Simulation summary

1. Cs2WOCl5 (I4mm, No. 107): r2SCAN meta-GGA formation enthalpy -1.83 eV atom⁻¹
2. MgZn3In4As4Se4 (R3m, No. 160): DFT (PBEsol) formation enthalpy -0.45 eV atom⁻¹
3. RaSr2Cd6As6 (P-31m, No. 162): DFT (PBEsol) formation enthalpy -0.59 eV atom⁻¹
4. Rb5KMo2Se8 (P-42m): MACE-MPA-0 (machine-learned potential) formation enthalpy -0.88 eV atom⁻¹
5. ZrTiSeTe3 (Pm, No. 6): rVV10 formation enthalpy -0.84 eV atom⁻¹
6. PdTl2F6 (Fm-3m, No. 225): r2SCAN meta-GGA formation enthalpy -1.80 eV atom⁻¹
7. Mg2LaInSi (I4mm, No. 107): PET-OMAD-S (machine-learned potential) formation enthalpy -0.39 eV atom⁻¹
8. Y3IrNi2Al3 (P-62m): r2SCAN meta-GGA formation enthalpy -0.71 eV atom⁻¹
9. CuAgSn2Zn2Mn2Se8 (C2): SevenNet-0 (machine-learned potential) formation enthalpy -0.43 eV atom⁻¹
10. Cs2K2CdP2 (R-3m, No. 166): DFT-LDA formation enthalpy -0.38 eV atom⁻¹
11. BaSnO3 (R-3c): MS-B86bl formation enthalpy -2.12 eV atom⁻¹
12. AlB2-type BaGa2: r2SCAN meta-GGA formation enthalpy -0.58 eV atom⁻¹